Simulation summary

Calculations on an O vacancy next to 2 substitutional N on 2 neighboring O sites, near the interface of amorphous HfO2 on amorphous InGa3Zn2O8 (0.2 Å from interface 1 on the amorphous HfO2 side) with TASK (remark: one site in one model; a metastable level in HSE06; the glass itself may hold the carrier; a nearby site is lower; a lower state of another sort isn't counted; includes a wider rearrangement of the stack; the same calculation in HSE06 missed its lab check) yield a (+5/+4) charge transition level above the VBM of amorphous InGa3Zn2O8 of 0.82 eV.

With r2SCAN, we obtain for N on O's site with added H near the interface of amorphous Al2O3 on amorphous InGa3Zn2O8 (0.2 Å into the amorphous InGa3Zn2O8 from interface 1) (remark: one site in one model; a metastable level in HSE06; the glass itself may hold the carrier; the passivant doesn't stay bonded at the defect; includes a wider rearrangement of the stack; an unsure charge correction; the same calculation in HSE06 missed its lab check) a (+5/+4) charge transition level above the VBM of amorphous InGa3Zn2O8 of 0.59 eV.